Within PBEsol on HSE06 geometries, the vacancy-S pair (V$_{\mathrm{Ga}}$–S$_{\mathrm{N}}$) in hexagonal GaN (charge +1, spin 3/2, about C3v symmetry, nucleus: N with 4 Ga at 1.94 to 1.96 Å, 2.98 Å from the atom with the most spin, mean of 6 alike) (remark: the ground state is unsure) is found to have an a$_{iso}$(¹⁴N) of 1.01 MHz, an axial part b of the ¹⁴N hyperfine interaction (A∥ = a$_{iso}$ + 2b) of 0.89 MHz, a quadrupolar coupling constant C$_Q$ for nitrogen-14 of -0.09 MHz and a site spin magnetisation (Voronoi-cell integration) of 0.050 electrons. Within r2SCAN, an O atom (bonded to 1 Ga and 3 Zn; 3.43 Å from the defect) at interstitial H (charge -1; as a hydroxyl; nearest metals Zn at 2.4 Å, Ga at 2.4 Å, Zn at 2.5 Å, Zn at 2.7 Å and Zn at 2.7 Å) in non-crystalline Ga-Zn oxide of metal composition Ga:Zn = 1:5 (remark: not checked against measurements; a learned potential made the glass; metals trap two of the electrons, and in HSE06 such forms are almost never as stable as charge +1; includes a lasting rearrangement of the glass; without the cell's charged background, about 0.2 eV higher per unit of positive charge; with the core hole its sign may differ) is found to have an initial-state oxygen 1s core-electron binding energy minus its mean value in the film without defects of 0.64 eV and an O 1s binding energy shift in the initial-state approximation, relative to the same atom without the defect of 0.00 eV. A Si dangling bond (backed by three Si, a centre of the Pb family) near the interface of Si(110)/SiO$_2$ interface (0.9 Å into the Si from interface 1, total charge 0, reaction: Si• + H2S → Si-SH + H) was studied in HSE06 (remark: one path at one site in one model; the bonds that change differ from those named; the released atom ends up bonded, not free; not checked against measurements), where its TS energy referenced to the separated reactants, neutral dangling bond and gas-phase H$_2$S equals 1.24 eV. Nb/AlN(10$\bar{1}$0) (single adatom, bare surface) was studied in HSE06//r2SCAN+rVV10 (remark: the same calculation in r2SCAN+rVV10 missed its lab check on barriers; assumes that the spin changes freely along the path; functionals disagree on its spin), where its surface migration energy by the hopping mechanism, easiest direction equals 0.679 eV and its activation energy for surface diffusion by hopping, second-lowest-barrier direction equals 2.179 eV.